First-principles data

Formula, System, Theory, Remark, Result
H interstitial close to the Ge(110)/GeO2 interface, "distance to interface 2 = 1.8 Å, in a-GeO2, CN(O) = 1 at q = +1, CN(O) = 1 at q = -1", DFT-HSE06, "one site in one model; a metastable level; the H stays a proton, with its electrons on the stack's own atoms; this method missed its lab check", 0/-1 CTL with respect to the VBM of Ge 0.56 eV; energy from the 0/-1 defect level up to the conduction band minimum of germanium 0.11 eV; 0/-1 trap level above the valence band edge of amorphous GeO2 3.94 eV; depth of the (0/-1) defect level below the conduction band edge of amorphous GeO2 1.25 eV
an O vacancy with added F near the interface of Al2O3 on Ge(001), "0.4 Å into the amorphous Al2O3 from interface 1, the upper (001) face of Ge against Al2O3", DFT-r2SCAN, one site in one model; one charge is only metastable; includes a wider rearrangement of the stack; its depth differs with its charge; the same calculation in HSE06 missed its lab check, -1/-2 CTL with respect to the VBM of Ge 0.74 eV; -1/-3 CTL with respect to the VBM of Ge 0.64 eV